According to LDA, NiAs-type TiS ((0001) biaxial strain, ε_∥ = +2.25%, ε_⊥ = 0) has a DOS near E_F (about ±0.2 eV) of 0.661 states/eV per atom, an avg. Fermi velocity v_F of 2.732 10⁵ m/s, an elastic strain energy of 14.44 meV/atom and an average of the two in-plane principal stresses (tension taken as positive) of 6.882 GPa.